First-principles data

Q: What does a learned potential, Reuss's bound at 300 K, on a structure that the potential relaxed and DFT didn't give for CuNi4O5 (P-1)?
A: The Reuss bulk modulus at 300 K from a machine-learning interatomic potential is 197.1 GPa.

Q: What does a learned potential, Reuss's bound at 300 K, on a structure that the potential relaxed and DFT didn't give for MgB2S4 (Imma)?
A: The Reuss bulk modulus at 300 K from a machine-learning interatomic potential is 51.4 GPa.